compound	symmetry	system	method	result
Au4Cu2Pd3Sb3	P3m1	-	DFT-PBE	N(E) within ~0.4 eV of EF 0.488 states/eV per atom
VTa2NbO8	Cmmm	-	rSCAN	N(E) within ~0.4 eV of EF 0.347 states/eV per atom; DOS spin polarization near EF 45.86 %; max. atomic spin moment ms 2.223 μB
Bi1 Lu1 Pt1	P4₂/mmc	-	DFT-r2SCAN	N(E) within ~0.4 eV of EF 0.434 states/eV per atom
Fe6 Nb1 Pb6	P6/mmm	-	DFT-PBE	N(E) within ~0.4 eV of EF 0.773 states/eV per atom; DOS spin polarization near EF -38.39 %; max. atomic spin moment ms 2.524 μB
Nb1 O8 Ti1 V2	Cmm2	uniaxial strain ∥ [001]: -3%, transverse dimensions constant	AM05	N(E) within ~0.4 eV of EF 0.411 states/eV per atom; DOS spin polarization near EF 67.39 %; max. atomic spin moment ms 1.266 μB
Bi1 Ge1 In3 Te7	P3m1	-	r2SCAN+rVV10	N(E) within ~0.4 eV of EF 0.226 states/eV per atom
TaNb2W3C5	Cm	+2% biaxial strain in the (010) plane, other dimensions held	DFT-PBEsol	N(E) within ~0.4 eV of EF 0.401 states/eV per atom; ΔE vs. the undeformed cell 17.09 meV/atom; ⟨σ∥⟩ (tension positive) 12.20 GPa
S4 W1 Zr1	C2/m	P = 3 GPa	PBE+D3(BJ)	N(E) within ~0.4 eV of EF 0.530 states/eV per atom
C1 Si5	P-6m2	ε_biax = +1% in the (0001) plane	DFT-PBEsol	N(E) within ~0.4 eV of EF 0.146 states/eV per atom; ΔE vs. the undeformed cell 2.060 meV/atom; ⟨σ∥⟩ (tension positive) 2.021 GPa
C1 Ge5 Pb2 Si4	P3m1	P = 4.5 GPa	DFT (LDA)	N(E) within ~0.4 eV of EF 0.364 states/eV per atom
AgSbOTe	P3m1	-	PBE+D3(BJ)	N(E) within ~0.4 eV of EF 0.410 states/eV per atom
Al1 Hf2 N3 Ti2	P-3m1	ε_biax = +1.5% in the (0001) plane	PW91	N(E) within ~0.4 eV of EF 0.313 states/eV per atom
N3 Nb1 Ta1 Zr1	Amm2	+1.5% [100] uniaxial strain	DFT-PBEsol	N(E) within ~0.4 eV of EF 0.324 states/eV per atom; ΔE vs. the undeformed cell 3.859 meV/atom; uniaxial tensile stress (negative in compression) 7.974 GPa
ZrTi2TaSi8	C222	-	r2SCAN+rVV10	N(E) within ~0.4 eV of EF 0.265 states/eV per atom
LiCo6N4	P-6m2	-	DFT-PBEsol	N(E) within ~0.4 eV of EF 0.932 states/eV per atom; DOS spin polarization near EF -1.02 %; max. atomic spin moment ms 0.126 μB
Mo1 O6 Re1	P42₁2	-3% biaxial strain in (100), no Poisson relaxation	optB88-vdW	N(E) within ~0.4 eV of EF 0.150 states/eV per atom